According to ωB97X-D3(BJ), gaseous Ru(CO)2(PH3)⁺ (doublet, cation of: dicarbonyl(phosphine)ruthenium) has a phosphine ligand Hirshfeld spin population of 0.01.

At the a mean-field microkinetic model on RPBE//rev-vdW-DF2 (worse than guessing on published processes) level, thermal ALD of Ni2Si on Ni-terminated δ-Ni2Si(100) (axes b < a < c) from Ni(EtCp)2, then Si2Cl6, then H2 (doses: 10 Pa for 2 s then 100 Pa for 10 s then 100 Pa for 10 s, with 5 s purges) (remark: this model missed its lab check; growth from the precursor alone may be false; the model has no sink for the precursor's carbon, so any that stays limits growth; no growth of Ni2Si; that may be false, as this functional puts deposition too far uphill) shows a net Ni loading per cycle at T = 400 °C of 0.00 atoms/nm² and a net Si loading per cycle at T = 400 °C of 0.00 atoms/nm².

At the r²SCAN level, an O atom (bonded to 1 In and 3 Zn; 2.89 Å from the defect) at interstitial H (charge -1; as a hydroxyl; nearest metals Zn at 2.4 Å, Zn at 2.4 Å, Zn at 2.5 Å, Zn at 2.5 Å and Ga at 2.6 Å) in amorphous InGaZnO4 of low density (4.75 g/cm³) (remark: not checked against measurements; a learned potential made the glass; it may ionize in a larger cell; metals trap two of the electrons, and in HSE06 such forms are almost never as stable as charge +1; without the cell's charged background, about 0.2 eV higher per unit of positive charge; with the core hole its sign may differ) shows an initial-state O 1s core-level binding energy shift relative to the O average in the defect-free film of 0.07 eV and a ΔEB(O 1s, initial state) with respect to the same site in the defect-free cell of -0.04 eV.

According to optB88-vdW//rev-vdW-DF2, Si3H8 adsorbed on Mo/Si-terminated tetragonal MoSi2(110) (remark: the same calculation in rev-vdW-DF2 missed its lab check; an adsorbate has partly split) has an adsorption energy E_ads (negative = bound) of -2.82 eV and a formation energy with SiH4(g) and H2(g) as reference states of -2.63 eV.

At the r2SCAN ΔSCF on r2SCAN+rVV10 geometries level, a C atom (bonded to H, 2 C and Ru, and to Zr of the surface) of intact adsorbed Ru(EtCp)2 on bare m-ZrO2(-111) surface (surface coverage 0.75 nm⁻²) (remark: its lab check passed, but had no case like this) shows a C 1s core-electron binding energy (CEBE) from the adsorbate-free substrate's vacuum level on a scale anchored to one measured line of 289.83 eV.

According to r2SCAN+rVV10, the etch step (*O)2SiCl2 + HCl(g) → (*O)SiCl3 + *OH (HCl breaking the Si-O back bond; once the site has reacted with 1 HCl) on amorphous SiO2 with 4.1 OH per nm² (at the Si that starts bonded to O at 1.60, O at 1.61, Cl at 2.03 and Cl at 2.04 Å, whose 1.61 Å bond breaks, 1.45 nm² cell) (remark: one patch of a glass that a learned potential made; one site of one small amorphous model; the surface is metastable, as it has a lower form) has a change in the slab's outward dipole per simulation cell from the unreacted surface to the products before desorption of 0.05 e Å.

According to ωB97M-V//r2SCAN+rVV10, O2 adsorbed on fluorinated rutile TiO2(110), with 5.2 terminal F and 5.2 bridging F per nm² (coverage 0.87 per nm², intact) (remark: not checked against measurements; depends on the slab's thickness; the surface is metastable, as it has a lower form) has an adsorption energy (negative if bound) of -0.11 eV.

At the HISS level, interstitial H near the interface of SiO2 on 4H-SiC(1-100) (0.1 Å into the 4H-SiC from interface 1, bonded to 1 O at charge +1, bonded to 1 O at charge -1) (remark: one site in one model; shallow levels aren't counted; the H stays a proton, with its electrons on the stack's own atoms; its depth differs with its charge) shows a most stable defect charge state at the valence-band edge of 4H-SiC of 1 e and a stable charge state at the CBM of 4H-SiC of -1 e.

At the r²SCAN level, a Zn atom (bonded to 3 O; 3.93 Å from the defect) at interstitial H (charge +1; as a hydroxyl; nearest metals Zn at 2.4 Å, Ga at 2.5 Å, In at 2.6 Å, In at 2.7 Å and In at 2.7 Å) in amorphous In-Ga-Zn oxide (In:Ga:Zn = 2:1:1) (remark: not checked against measurements; a learned potential made the glass; without the cell's charged background, about 0.2 eV higher per unit of positive charge; with the core hole its sign may differ) shows an initial-state Zn 1s core-level binding energy shift relative to the Zn average in the defect-free film of 0.53 eV and a ΔEB(Zn 1s, initial state) with respect to the same site in the defect-free cell of 0.03 eV.

According to LAK ΔSCF on r2SCAN geometries, an O atom (bonded to 1 Ti at 1.77 Å and 1 Zr at 1.99 Å with an angle of 143°; 3.9 Å from the defect's centre; 1.8 Å into the monoclinic ZrO2(010) from the electrode's outer plane) at Al on Zr's site (3.4 Å into the monoclinic ZrO2(010) from the electrode's outer plane) in a stack of (010)-oriented monoclinic ZrO2 between two (001)-oriented TiN electrodes with O added at an areal density of 5.5 nm⁻² (remark: atoms' shifts narrowly missed their lab check; one small model of the interface; includes a wider rearrangement of the stack; atoms move off their sites) has a change in the same atom's O 1s binding energy on introducing the defect of -0.66 eV.

At the ωB97M-V//ωB97X-D3(BJ) level, the gas-phase ion-pair formation e⁻ + BBr3(OMe2) → BBr2(OMe2)⁺ + Br⁻ + e⁻ (remark: not checked against measurements) shows a thermodynamic energy threshold E_thr at 0 K of 6.08 eV.

According to r2SCAN+rVV10, single Ir adatom on a free-standing pristine 1T-HfSe2 monolayer (TS for passing through the sheet) has an E_def of the sheet of 2.89 eV.